Computed values

[PBEsol] TiVCoAl (F-43m), (110) surface, 8.4 Å film: net magnetic moment μ = 0.69 μB/atom
[WC] Ca2RuRhO6 (C2/m): net magnetic moment μ = 0.00 μB/atom
[WC] Au2MnZn (Fm-3m), (110) face, 8.9 Å thick: net magnetic moment μ = 1.06 μB/atom
[PBEsol] NpSb4Y3 (Pm-3m): net magnetic moment μ = 0.49 μB/atom
[HSE12s] Fe3Pt4Ni2 (C2/m): net magnetic moment μ = 1.52 μB/atom
[LDA+SOC] CuFePd3 (Cmcm), (100) face, 3.9 Å thick: net magnetic moment μ = 0.86 μB/atom
[SCAN] FeLiO6PbSn (R3) (remark: doubtful: the run may have ended in a false, metastable or unconverged electronic or spin state): net magnetic moment μ = 0.12 μB/atom
[LDA] CoFe6MnNi2Pd2 (Pm) (remark: doubtful): net magnetic moment μ = 1.24 μB/atom
[LDA] DyAgTe2 (P-421m): net magnetic moment μ = 1.25 μB/atom
[r2SCAN+rVV10] cesium sodium iron chloride double perovskite (Fm-3m), (110) face, 14.5 Å thick: net magnetic moment μ = 0.50 μB/atom
[SOGGA] U2SbN2 (I4/mmm): net magnetic moment μ = 0.60 μB/atom
[TM] Ni2O4Sn (Fd-3m) (remark: doubtful: the cell isn't fully relaxed): net magnetic moment μ = 0.57 μB/atom
[PBEsol] Co3Zn (R-3m), (10-10) face, 6.5 Å thick: net magnetic moment μ = 1.19 μB/atom
[BEEF-vdW] Ni8In (I4/mmm): net magnetic moment μ = 0.34 μB/atom
[WC] AuCMn2 (R-3m), (11-20) face, 8.6 Å thick: net magnetic moment μ = 1.25 μB/atom
[BEEF-vdW] BaF8Mo2 (Immm), (010) face, 12.5 Å thick (remark: not the ground state): net magnetic moment μ = 0.55 μB/atom